First-principles data

When the band of the bend of OH bonded to three Al (mixed with the antisymmetric Al-O stretch of OH bonded to three Al; the lower in wavenumber of 2 such; 7 modes per cell) on chlorinated α-Al2O3(0001), with 5.1 terminal Cl and 5.1 bridging OH per nm² (1.4 nm² cell) is calculated with r2SCAN+rVV10 (remark: such values missed their lab check in r2SCAN+rVV10; less sure, as it couples to atoms that were held), the lower end of the band's harmonic frequency range is 687 1/cm and the harmonic wave number of the uppermost mode in the band is 725 1/cm.
When the band of the antisymmetric C-H stretch of CH3 bonded to N (the lower in wavenumber of 2 such; 2 modes per cell) at the reacting site after the step SiMe3(NMe2) → SiMe3* + NMe2* on p(2×2)-O on Ru(0001) at a quarter monolayer in hcp hollows (A_cell = 1.0 nm²) is calculated with r2SCAN+rVV10 (remark: such values missed their lab check in r2SCAN+rVV10; the product may have lower forms), the lower end of the band's harmonic frequency range is 3030 1/cm and the harmonic wave number of the uppermost mode in the band is 3048 1/cm.
When the band of the O-H stretch of weakly hydrogen-bonded OH bonded to Si (2 modes per cell) at the reacting site after the step O-H* + SiMe3(NMe2) → O-SiMe3* + HNMe2 on α-cristobalite SiO2(101) with 4.9 single silanols per nm² (1.6 nm² cell) is calculated with r2SCAN+rVV10 (remark: such values missed their lab check in r2SCAN+rVV10; the product may have lower forms), the lower end of the band's harmonic frequency range is 3772 1/cm, the harmonic wave number of the uppermost mode in the band is 3781 1/cm, the vibrational wavenumber (harmonic, probing field normal to the surface) is 3772 1/cm and the harmonic wavenumber for an electric field parallel to the surface is 3777 1/cm.
When the band of the Ge-H stretch of GeH3 bonded to Ge (mixed with the Si-H stretch of SiH bonded to three Si; 2 modes per cell) at the reacting site after the step Ge2H6(g) → GeH3* + GeH3* (at two bonded surface atoms (bare Ge and bare Ge)) on Si(110) surface with all other sites capped by H (A_cell = 1.3 nm²) is calculated with r2SCAN+rVV10 (remark: the product may have lower forms), the lower end of the band's harmonic frequency range is 2154 1/cm and the harmonic wave number of the uppermost mode in the band is 2167 1/cm.